Formula & Symmetry & System & Theory & Remark & Result \\
\hline
gadolinium gallium garnet (Gd$_{3}$Ga$_{5}$O$_{12}$) & - & interstitial H atom (H$_{i}$) & r2SCAN meta-GGA & may include the filling of a band & E$_{b}$ of one added H atom -2.39 eV \\
Sc6N5 & C2/m & interstitial H & r2SCAN meta-GGA & - & E$_{b}$ of one added H atom 1.00 eV; effective volume of one added hydrogen atom -0.4 Å³; change in total cell magnetisation on addition of one hydrogen atom 0.00 μB \\
Ta11V4 & P42/mnm & interstitial H & r2SCAN meta-GGA & - & E$_{b}$ of one added H atom 0.55 eV; effective volume of one added hydrogen atom 2.3 Å³; change in total cell magnetisation on addition of one hydrogen atom 0.00 μB \\
tetragonal Ga$_{2}$MoO$_{6}$ & P4$_{2}$/mnm & interstitial H atom (H$_{i}$) & r2SCAN meta-GGA & may include the filling of a band & E$_{b}$ of one added H atom 0.90 eV \\
orthorhombic Ca$_{4}$Pd$_{3}$Cu & Pmm2 & interstitial H atom (H$_{i}$) & r2SCAN meta-GGA & - & E$_{b}$ of one added H atom 0.35 eV; effective volume of one added hydrogen atom 5.3 Å³; change in total cell magnetisation on addition of one hydrogen atom 0.00 μB \\
La3Mg5 & Cmmm & interstitial H & r2SCAN meta-GGA & - & E$_{b}$ of one added H atom 1.09 eV; effective volume of one added hydrogen atom -24.9 Å³ \\
orthorhombic SrNi$_{10}$P$_{6}$ & Pnma & interstitial H atom (H$_{i}$) & r2SCAN meta-GGA & - & E$_{b}$ of one added H atom -0.70 eV; effective volume of one added hydrogen atom 2.4 Å³; change in total cell magnetisation on addition of one hydrogen atom 0.00 μB \\
tetragonal Cu$_{8}$Ga & I4/mmm & interstitial H atom (H$_{i}$) & r2SCAN meta-GGA & - & E$_{b}$ of one added H atom -0.43 eV; effective volume of one added hydrogen atom 2.7 Å³; change in total cell magnetisation on addition of one hydrogen atom 0.00 μB \\
rocksalt scandium bismuthide & - & interstitial H atom (H$_{i}$) & r²SCAN+rVV10 & - & E$_{b}$ of one added H atom -0.89 eV; effective volume of one added hydrogen atom 2.4 Å³ \\
rhombohedral V$_{5}$Al$_{2}$C$_{3}$ & R$\bar{3}$m & interstitial H atom (H$_{i}$) & r2SCAN meta-GGA & with a doubt in its output & E$_{b}$ of one added H atom -0.31 eV \\
ScNi4Ge2 & P42/mnm & interstitial H & r2SCAN meta-GGA & - & E$_{b}$ of one added H atom 0.00 eV; effective volume of one added hydrogen atom 3.9 Å³; change in total cell magnetisation on addition of one hydrogen atom 0.00 μB \\
orthorhombic Ti$_{5}$P$_{3}$ & Pnma & interstitial H atom (H$_{i}$) & r2SCAN meta-GGA & - & E$_{b}$ of one added H atom 0.29 eV; effective volume of one added hydrogen atom 2.6 Å³; change in total cell magnetisation on addition of one hydrogen atom 0.00 μB \\
tetragonal Nb$_{3}$B$_{2}$ & P4/mbm & interstitial H atom (H$_{i}$) & r2SCAN meta-GGA & - & E$_{b}$ of one added H atom -0.04 eV; effective volume of one added hydrogen atom 2.6 Å³; change in total cell magnetisation on addition of one hydrogen atom 0.00 μB \\
alpha-aluminum oxide & R$\bar{3}$c & interstitial H atom (H$_{i}$) & r2SCAN meta-GGA & - & E$_{b}$ of one added H atom -3.68 eV; effective volume of one added hydrogen atom 2.6 Å³; change in total cell magnetisation on addition of one hydrogen atom 1 μB \\
trigonal Nb$_{10}$Ge$_{7}$ & P$\bar{3}$1m & interstitial H atom (H$_{i}$) & r2SCAN meta-GGA & - & E$_{b}$ of one added H atom 0.11 eV; effective volume of one added hydrogen atom 1.1 Å³; change in total cell magnetisation on addition of one hydrogen atom 0.00 μB \\
LaAu2In4 & Pnma & interstitial H & r2SCAN meta-GGA & - & E$_{b}$ of one added H atom -0.56 eV; effective volume of one added hydrogen atom 5.3 Å³; change in total cell magnetisation on addition of one hydrogen atom 0.00 μB \\